First-principles data

With DFT (r2SCAN), we obtain for Na3OsH7 [P42/mnm] a bulk elastic modulus of 32 GPa.
With DFT (r2SCAN), we obtain for ErPt2Sn [P63/mmc] a bulk elastic modulus of 147 GPa.
Calculations on Mn2MoSe4 [P1] with DFT (r2SCAN) yield a bulk elastic modulus of 32 GPa.
Calculations on orthorhombic ordered Mg0.5Zn0.5O [Pmc2_1, no. 26] with DFT (r2SCAN) yield a bulk elastic modulus of 137 GPa.
Calculations on SrHg2 [P6/mmm] with DFT (r2SCAN) yield a bulk elastic modulus of 37 GPa.
Calculations on orthorhombic Ca2Au3In4 [Pnma, no. 62] with DFT (r2SCAN) yield a bulk elastic modulus of 68 GPa.
With DFT (r2SCAN), we obtain for monoclinic BaAg2SnF8 [P2/m, no. 10] a bulk elastic modulus of 42 GPa.
Calculations on Mn2(PO4)(P2O7) [P-1] with r²SCAN+U yield a bulk elastic modulus of 82 GPa.
With DFT (r2SCAN), we obtain for tetragonal La5Ni2As [I4/mcm, no. 140] a bulk elastic modulus of 51 GPa.
With DFT (r2SCAN), we obtain for CeNi2B2C [I4/mmm] a bulk elastic modulus of 181 GPa.
With DFT (r2SCAN), we obtain for HfZnPN [R-3m] a bulk elastic modulus of 133 GPa.
With DFT (r2SCAN), we obtain for Rb2PdF6 [P63mc] a bulk elastic modulus of 25 GPa.
Calculations on CsNbN2 [Fd-3m] with DFT (r2SCAN) yield a bulk elastic modulus of 104 GPa.
Calculations on rhombohedral NiAsO2 [R-3m, no. 166] with r²SCAN+U yield a bulk elastic modulus of 147 GPa.
Calculations on rhombohedral Mg3MnBr8 [R-3m, no. 166] with r²SCAN+U+rVV10 yield a bulk elastic modulus of 22 GPa.
Calculations on orthorhombic Sr3GeSe4 [Pmn2_1, no. 31] with r²SCAN+rVV10 yield a bulk elastic modulus of 42 GPa.